NbW2Mo2 in Fmmm, (010) surface, 9.0 Å film / PBEsol / specific surface energy 3.17 J/m^2
rhombohedral TiTaC2(10-10) surface in R-3m, #166, slab thickness = 3.6 Å / PET-OMat-S (machine-learned potential) / specific surface energy 2.84 J/m^2
orthorhombic Pt2GeSi(100) surface in Pmn21, #31, slab thickness = 3.6 Å / PBE (remark: doubtful: it includes the strain energy of another functional's geometry) / specific surface energy 0.79 J/m^2
hexagonal Na3Bi(0001) surface in P63/mmc, #194, slab thickness = 11.2 Å / PBEsol / specific surface energy 0.36 J/m^2
trirutile MgSb2O6(100) surface, slab thickness = 7.0 Å / PBE (remark: doubtful: it includes the strain energy of another functional's geometry) / specific surface energy 1.12 J/m^2
NiNbO4 in P2/c, (001) surface, 9.9 Å film / optB88-vdW (remark: doubtful: it includes the strain energy of another functional's geometry) / specific surface energy 1.29 J/m^2
hexagonal NiFe(11-20) surface in P-6m2, #187, slab thickness = 8.8 Å / MACE-MPA-0 (machine-learned potential) / specific surface energy 2.56 J/m^2
monoclinic Ni3In2Bi2(001) surface in C2/m, #12, slab thickness = 5.1 Å / r2SCAN / specific surface energy 0.71 J/m^2
tetragonal TaSiAs(100) surface in P4/nmm, #129, slab thickness = 10.4 Å / PBEsol / specific surface energy 2.12 J/m^2
trigonal Ti2NbAl3(10-10) surface in P-3m1, #164, slab thickness = 11.7 Å / MACE-MPA-0 (machine-learned potential) / specific surface energy 1.68 J/m^2
tetragonal HfTiSe4(110) surface in I41/amd, #141, slab thickness = 6.2 Å / PET-MAD-S 1.6 (machine-learned potential) / specific surface energy 0.29 J/m^2
InN(11-20) surface, slab thickness = 3.6 Å / PBEsol (remark: doubtful: it includes the strain energy of another functional's geometry) / specific surface energy 1.16 J/m^2
rock-salt ZnO(110) surface, slab thickness = 7.5 Å / PBEsol / specific surface energy 1.68 J/m^2
high-temperature clinoenstatite (MgSiO3) in C2/c, #15, (001) slab, slab thickness = 7.4 Å / rigid-ion Morse (force field) / specific surface energy 1.62 J/m^2
δ′-NbN(11-20) surface in P63/mmc, #194, slab thickness = 8.9 Å / optB86b-vdW (remark: doubtful: it includes the strain energy of another functional's geometry) / specific surface energy 3.01 J/m^2
rhombohedral ScInN2(11-20) surface in R-3m, #166, slab thickness = 4.9 Å / PBEsol / specific surface energy 2.36 J/m^2
orthorhombic AuIn2Sn2(010) surface in Fmm2, #42, slab thickness = 9.7 Å / PBE (remark: doubtful: it includes the strain energy of another functional's geometry) / specific surface energy 0.25 J/m^2
stishovite (SiO2) in P42/mnm, (100) surface, 12.7 Å film / PET-OMat-S (machine-learned potential) / specific surface energy 0.99 J/m^2; vs measured: SiO2 (amorphous): mean surface energy = 0.259 J/m² (296 K, heat of solution)
TiMoN2 in P-3m1, (10-10) surface, 7.4 Å film / PBE / specific surface energy 2.02 J/m^2
Al(001) surface, slab thickness = 8.0 Å / SevenNet-l3i5 (machine-learned potential) / specific surface energy 0.81 J/m^2; vs measured: Al (Fm-3m): mean surface energy = 1.14 J/m² (at 23-32% of melting temperature, possibly oxidized surface, void annealing)
trigonal GaAlN2(11-20) surface in P3m1, #156, slab thickness = 7.9 Å / r2SCAN (remark: doubtful: it includes the strain energy of another functional's geometry) / specific surface energy 2.27 J/m^2
orthorhombic CsKTe3(110) surface in Cmc21, #36, slab thickness = 13.9 Å / PW91 (remark: doubtful: it includes the strain energy of another functional's geometry) / specific surface energy 0.17 J/m^2
orthorhombic ZrSnSe4(110) surface in Imma, #74, slab thickness = 10.9 Å / PBE / specific surface energy 0.19 J/m^2
monoclinic Na2LiRh3O6(010) surface in C2/m, #12, slab thickness = 4.7 Å / revPBE (remark: doubtful: it includes the strain energy of another functional's geometry) / specific surface energy 1.51 J/m^2